First-principles data

| formula | case | functional | remark | result |
|---|---|---|---|---|
| solid Al3(C6H18PSi2)3H6 (C6H18PSi2 has SMILES C[Si](C)(C)[P-][Si](C)(C)C) | molecular crystal, space group P63 | r2SCAN+rVV10//rev-vdW-DF2 | the same calculation in rev-vdW-DF2 missed its lab check on differences between like compounds; melting and decomposition are ignored | base-10 logarithm of the vapor pressure in Pa at 25 °C -8.9; base-10 logarithm of the vapor pressure in Pa at 200 °C 1.3; base-10 logarithm of the vapor pressure in Pa at 250 °C 3.0; base-10 logarithm of the vapor pressure in Pa at 300 °C 4.3; subl. temp. (VP = 1 mmHg) 496 K |
| solid Ti2(iPr-amd)2Cl6 | 2 formula units per primitive cell of the P21/c molecular crystal | rev-vdW-DF2 | this method missed its lab check on differences between like compounds; melting and decomposition are ignored; this method overstates metal-organics' vapor pressures, on average over tenfold; this functional's sublimation energies depend on the pseudopotentials | base-10 logarithm of the vapor pressure in Pa at 25 °C -2.9; base-10 logarithm of the vapor pressure in Pa at 75 °C 0.1; base-10 logarithm of the vapor pressure in Pa at 125 °C 2.3; base-10 logarithm of the vapor pressure in Pa at 175 °C 4.0; subl. temp. (VP = 1 mmHg) 394 K |
| solid In(C8H18PS2)3 (C8H18PS2 has SMILES CC(C)CP(=S)([S-])CC(C)C) | 2 formula units per primitive cell of the R-3 molecular crystal | r2SCAN-D4//rev-vdW-DF2 | the same calculation in rev-vdW-DF2 missed its lab check on differences between like compounds; melting and decomposition are ignored; this method overstates metal-organics' vapor pressures, on average over tenfold | base-10 logarithm of the vapor pressure in Pa at 25 °C -10.9; base-10 logarithm of the vapor pressure in Pa at 275 °C 3.1; base-10 logarithm of the vapor pressure in Pa at 325 °C 4.4; base-10 logarithm of the vapor pressure in Pa at 375 °C 5.6; subl. temp. (VP = 1 mmHg) 519 K |
| Fe2(CO)6(Se2)(cr) | 2 formula units per primitive cell of the P-1 molecular crystal | r2SCAN+rVV10//rev-vdW-DF2 | the same calculation in rev-vdW-DF2 missed its lab check on differences between like compounds; melting and decomposition are ignored | base-10 logarithm of the vapor pressure in Pa at 0 °C -2.2; base-10 logarithm of the vapor pressure in Pa at 25 °C -0.7; base-10 logarithm of the vapor pressure in Pa at 50 °C 0.6; base-10 logarithm of the vapor pressure in Pa at 100 °C 2.7; subl. temp. (VP = 1 mmHg) 358 K |
| solid Ce2(OtBu)8 | 2 formula units per primitive cell of the P21/c molecular crystal | rev-vdW-DF2 | this method missed its lab check on differences between like compounds; melting and decomposition are ignored; this method overstates metal-organics' vapor pressures, on average over tenfold; a very soft mode may overstate the entropy and pressure; this functional's sublimation energies depend on the pseudopotentials | base-10 logarithm of the vapor pressure in Pa at 25 °C -3.8; base-10 logarithm of the vapor pressure in Pa at 50 °C -1.7; base-10 logarithm of the vapor pressure in Pa at 100 °C 1.6; base-10 logarithm of the vapor pressure in Pa at 150 °C 4.1; subl. temp. (VP = 1 mmHg) 382 K |
| VF5(cr) | chain structure, space group Pnma, 8 formula units per primitive cell | r2SCAN-D4//rev-vdW-DF2 | the same calculation in rev-vdW-DF2 missed its lab check on differences between like compounds; melting and decomposition are ignored | base-10 logarithm of the vapor pressure in Pa at -175 °C -12.9; base-10 logarithm of the vapor pressure in Pa at -125 °C -3.6; base-10 logarithm of the vapor pressure in Pa at -75 °C 1.0; base-10 logarithm of the vapor pressure in Pa at 25 °C 5.5; subl. temp. (VP = 1 mmHg) 216 K |
| solid Cd2(C7H14NS2)4 (C7H14NS2 has SMILES CC(C)N(C(=S)[S-])C(C)C) | 2 formula units per primitive cell of the P21/c molecular crystal | r2SCAN+rVV10//rev-vdW-DF2 | the same calculation in rev-vdW-DF2 missed its lab check on differences between like compounds; melting and decomposition are ignored | base-10 logarithm of the vapor pressure in Pa at 25 °C -13.4; base-10 logarithm of the vapor pressure in Pa at 225 °C -0.5; base-10 logarithm of the vapor pressure in Pa at 275 °C 1.3; base-10 logarithm of the vapor pressure in Pa at 325 °C 2.7; subl. temp. (VP = 1 mmHg) 577 K |
| Mn(C9H9S)(CO)3(cr) | 2 formula units per primitive cell of the P21/m molecular crystal | r2SCAN-D4//rev-vdW-DF2 | the same calculation in rev-vdW-DF2 missed its lab check on differences between like compounds; melting and decomposition are ignored; this method overstates metal-organics' vapor pressures, on average over tenfold | base-10 logarithm of the vapor pressure in Pa at 25 °C -0.5; base-10 logarithm of the vapor pressure in Pa at 50 °C 0.8; base-10 logarithm of the vapor pressure in Pa at 100 °C 3.0; base-10 logarithm of the vapor pressure in Pa at 150 °C 4.6; subl. temp. (VP = 1 mmHg) 352 K |
| solid Pb(C14H23)2 (C14H23 has SMILES CC(C)c1cc(C(C)C)c(C(C)C)[cH-]1) | P-1 molecular crystal with 1 formula unit in the primitive unit cell | PBE0-D4//rev-vdW-DF2 | the same calculation in rev-vdW-DF2 missed its lab check on differences between like compounds; melting and decomposition are ignored; this method overstates metal-organics' vapor pressures, on average over tenfold; a very soft mode may overstate the entropy and pressure | base-10 logarithm of the vapor pressure in Pa at 25 °C -1.3; base-10 logarithm of the vapor pressure in Pa at 125 °C 4.2; base-10 logarithm of the vapor pressure in Pa at 175 °C 6.0; base-10 logarithm of the vapor pressure in Pa at 225 °C 7.4; subl. temp. (VP = 1 mmHg) 353 K |
| solid Pb(C4H10NS)2 (SMILES of C4H10NS: CN(C)CC[S-]) | molecular crystal, space group P212121, 4 formula units per primitive cell, an ordered model of a disordered crystal | rev-vdW-DF2 | this method missed its lab check on differences between like compounds; melting and decomposition are ignored; this method overstates metal-organics' vapor pressures, on average over tenfold; this functional's sublimation energies depend on the pseudopotentials | base-10 logarithm of the vapor pressure in Pa at 25 °C -5.4; base-10 logarithm of the vapor pressure in Pa at 125 °C 0.0; base-10 logarithm of the vapor pressure in Pa at 175 °C 1.8; base-10 logarithm of the vapor pressure in Pa at 225 °C 3.3; subl. temp. (VP = 1 mmHg) 457 K |
| solid Hf2(acac)2(OiPr)6 | molecular crystal (hypothetical), prototype: Zr analogue, space group: P-1, f.u. per primitive cell: 1 | PBE0-D4//rev-vdW-DF2 | the same calculation in rev-vdW-DF2 missed its lab check on differences between like compounds; melting and decomposition are ignored; this method overstates metal-organics' vapor pressures, on average over tenfold | base-10 logarithm of the vapor pressure in Pa at 25 °C -0.8; base-10 logarithm of the vapor pressure in Pa at 100 °C 3.9; base-10 logarithm of the vapor pressure in Pa at 150 °C 6.1; base-10 logarithm of the vapor pressure in Pa at 200 °C 7.8; subl. temp. (VP = 1 mmHg) 340 K |
| OsOF5(cr) | molecular crystal, space group Pna2₁ (C₂ᵥ⁹, No. 33), Z = 4 | r2SCAN-D4//rev-vdW-DF2 | the same calculation in rev-vdW-DF2 missed its lab check on differences between like compounds; melting and decomposition are ignored | base-10 logarithm of the vapor pressure in Pa at -125 °C -3.3; base-10 logarithm of the vapor pressure in Pa at -75 °C 1.1; base-10 logarithm of the vapor pressure in Pa at -25 °C 3.7; base-10 logarithm of the vapor pressure in Pa at 25 °C 5.4; subl. temp. (VP = 1 mmHg) 215 K |
| solid aluminum hexafluoroacetylacetonate, Al(hfac)3 | molecular crystal, P21/c symmetry, primitive-cell Z = 4, hypothetical structure with the Cr analogue as template | r2SCAN+rVV10//rev-vdW-DF2 | the same calculation in rev-vdW-DF2 missed its lab check on differences between like compounds; melting and decomposition are ignored; a very soft mode may overstate the entropy and pressure | base-10 logarithm of the vapor pressure in Pa at 75 °C -0.1 |
| solid Hf(C8H13O3)2(OiPr)2 (C8H13O3 has SMILES CC([O-])=CC(=O)OC(C)(C)C) | 2 formula units per primitive cell of the C2/c molecular crystal | r2SCAN+rVV10//rev-vdW-DF2 | the same calculation in rev-vdW-DF2 missed its lab check on differences between like compounds; melting and decomposition are ignored | base-10 logarithm of the vapor pressure in Pa at 100 °C -0.3; base-10 logarithm of the vapor pressure in Pa at 150 °C 2.0 |